Computed values

Task: estimate the PBEsol (partly with r2SCAN force constants) + T-matrix and Boltzmann transport result for a substitutional Rh impurity at the Zn site (Rh$_{Zn}$) in wurtzite ZnO (neutral, 3 unpaired electrons, 1e20 defects/cm³) (remark: the same calculation in r2SCAN missed its lab check; leaves out scattering by the defect's spin or reorientation).
Answer: average phonon-defect scattering rate at 1.5 THz due to force-constant changes only 170 ns⁻¹, average phonon-defect scattering rate at 2 THz due to force-constant changes only 51 ns⁻¹, average phonon-defect scattering rate at 3 THz due to force-constant changes only 41 ns⁻¹ and average phonon-defect scattering rate at 4 THz due to force-constant changes only 41 ns⁻¹

Q: What does r2SCAN + T-matrix and Boltzmann transport give for a substitutional Cr impurity at the Ga site (Cr$_{Ga}$) in corundum-type Ga$_2$O$_3$ (neutral, 3 unpaired electrons, 1e20 defects/cm³) (remark: this method missed its lab check; leaves out scattering by the defect's spin or reorientation)?
A: The average phonon-defect scattering rate at 1.5 THz due to force-constant changes only is 0.11 ns⁻¹, the average phonon-defect scattering rate at 2 THz due to force-constant changes only is 0.36 ns⁻¹, the average phonon-defect scattering rate at 3 THz due to force-constant changes only is 1.9 ns⁻¹, the average phonon-defect scattering rate at 4 THz due to force-constant changes only is 11 ns⁻¹, the average phonon-defect scattering rate at 6 THz due to force-constant changes only is 16 ns⁻¹ and the average phonon-defect scattering rate at 8 THz due to force-constant changes only is 12 ns⁻¹.

Task: estimate the r2SCAN + T-matrix and Boltzmann transport result for a substitutional Fe impurity at the Sn site (Fe$_{Sn}$) in rutile SnO$_2$ (charge -1, 5 unpaired electrons, no free-carrier scattering, 1e20 defects/cm³) (remark: this method missed its lab check on dopants that give free carriers; the defect's scattering is probably a little low; leaves out scattering by the defect's spin or reorientation).
Answer: average phonon-defect scattering rate at 1.5 THz due to force-constant changes only 0.15 ns⁻¹, average phonon-defect scattering rate at 2 THz due to force-constant changes only 0.58 ns⁻¹, average phonon-defect scattering rate at 3 THz due to force-constant changes only 18 ns⁻¹, average phonon-defect scattering rate at 4 THz due to force-constant changes only 36 ns⁻¹, average phonon-defect scattering rate at 6 THz due to force-constant changes only 28 ns⁻¹ and average phonon-defect scattering rate at 8 THz due to force-constant changes only 41 ns⁻¹